Computed values

CdAgLaP2 (space group #156) was studied in DFT-r2SCAN, where its shear modulus μ equals 38 GPa and its Young's modulus of elasticity equals 98 GPa. Within DFT-r2SCAN, VSi15(CN2)8N16 (space group P1) is found to have a shear modulus μ of 37 GPa and a Young's modulus of elasticity of 96 GPa. Ag19Cu21 (space group #1) was studied in DFT-r2SCAN, where its shear modulus μ equals 35 GPa and its Young's modulus of elasticity equals 95 GPa. Sc2InS (space group R-3m) was studied in r2SCAN+rVV10, where its shear modulus μ equals 48 GPa and its Young's modulus of elasticity equals 120 GPa. Within DFT-r2SCAN, PrSi2 (praseodymium disilicide) (space group #141) is found to have a shear modulus μ of 33 GPa and a Young's modulus of elasticity of 88 GPa. Cd2In2O5 (space group Ima2) was studied in DFT-r2SCAN, where its shear modulus μ equals 35 GPa and its Young's modulus of elasticity equals 98 GPa. Within DFT-r2SCAN, TaScMg2O6 (space group #146) is found to have a shear modulus μ of 95 GPa and a Young's modulus of elasticity of 240 GPa. Within DFT-r2SCAN, Y3SiN2 (space group #194) is found to have a shear modulus μ of 84 GPa and a Young's modulus of elasticity of 207 GPa. Within r2SCAN+rVV10, Pd2Ca3 (space group #148) is found to have a shear modulus μ of 20 GPa and a Young's modulus of elasticity of 53 GPa. Within DFT-r2SCAN, SnPdZr (space group #62) is found to have a shear modulus μ of 53 GPa and a Young's modulus of elasticity of 139 GPa. Within DFT-r2SCAN, Hf2CP (space group P63/mmc) is found to have a shear modulus μ of 138 GPa and a Young's modulus of elasticity of 334 GPa. ReCa4N4 (space group #2) was studied in DFT-r2SCAN, where its shear modulus μ equals 53 GPa and its Young's modulus of elasticity equals 133 GPa. Ga3Ni12Nb (space group #123) was studied in DFT-r2SCAN, where its shear modulus μ equals 97 GPa and its Young's modulus of elasticity equals 252 GPa. In the lab, Y3Fe5O12 (Ia-3d) shows a shear modulus of 78.33 GPa (garnet, cubic, 293 K, Hill average of single-crystal constants, ultrasonic pulse) and a Young's modulus of 200 GPa (microwave ferrite substrate). Within DFT-r2SCAN, yttrium iron garnet (YIG) is found to have a shear modulus μ of 75 GPa and a Young's modulus of elasticity of 196 GPa. Within DFT-r2SCAN, half-Heusler NiScSb is found to have a shear modulus μ of 74 GPa and a Young's modulus of elasticity of 183 GPa. Within r2SCAN+rVV10, AgSbP2Te6 (space group #148) is found to have a shear modulus μ of 10 GPa and a Young's modulus of elasticity of 27 GPa. Within DFT-r2SCAN, ZrCuSiAs-type ZnLaAsO is found to have a shear modulus μ of 42 GPa and a Young's modulus of elasticity of 106 GPa. MgB (space group #63) was studied in DFT-r2SCAN, where its shear modulus μ equals 78 GPa and its Young's modulus of elasticity equals 181 GPa. C15 Pt2Ca (space group #227) was studied in r2SCAN+rVV10, where its shear modulus μ equals 68 GPa and its Young's modulus of elasticity equals 178 GPa. Within r2SCAN+rVV10, InCu2BS4 (space group #82) is found to have a shear modulus μ of 39 GPa and a Young's modulus of elasticity of 103 GPa. La5IrAu2 (space group Pbam) was studied in r2SCAN+rVV10, where its shear modulus μ equals 15 GPa and its Young's modulus of elasticity equals 40 GPa. Within DFT-r2SCAN, Al9Mg3O15N (space group #6) is found to have a shear modulus μ of 114 GPa and a Young's modulus of elasticity of 289 GPa. Within DFT-r2SCAN, GaCu2Ba (space group #166) is found to have a shear modulus μ of 23 GPa and a Young's modulus of elasticity of 60 GPa. Within DFT-r2SCAN, Heusler Ni2MgSb is found to have a shear modulus μ of 47 GPa and a Young's modulus of elasticity of 125 GPa.